Simulation summary

At the rev-vdW-DF2 level, the reaction Ir(cod)(Cp)* → Ir(cyclo[CCHCHCHCH])(cod)* + H* on Ir(211) precovered with 5.5 H per nm² (1.82 nm² cell, cod: 1,5-cyclooctadiene) (remark: this method missed its lab check on clean surfaces' barriers; the barrier may be far too high, as the path may not begin at the reactant's lowest pose) shows an energy of the activated complex relative to the reactant in the gas phase of -1.88 eV. According to optB88-vdW//rev-vdW-DF2, the reaction Ru(CH2CHCHCH2)(PhEt)* → Ru(cyclo[C(CH2CH2)CHCHCHCHCH])(CH2CHCHCH2)* + H* on Ru(10-15) precovered with 5.9 NH per nm² (1.69 nm² cell, PhEt: ethylbenzene) (remark: the same calculation in rev-vdW-DF2 missed its lab check on clean surfaces' barriers; the barrier may be far too high, as the path may not begin at the reactant's lowest pose; the layer rearranges into a higher form than its reference, and a lower one may exist; the search may have missed a lower arrangement of the layer) has an energy of the activated complex relative to the reactant in the gas phase of -1.83 eV. According to RPBE//rev-vdW-DF2, the reaction MoH2Cp2* → MoH2(cyclo[CCHCHCHCH])(Cp)* + H* on Mo(111) (remark: it probably has a faster way to split; only an estimate, as no saddle converged; further bonds break past the saddle) has an energy of the activated complex relative to the reactant in the gas phase of -1.62 eV.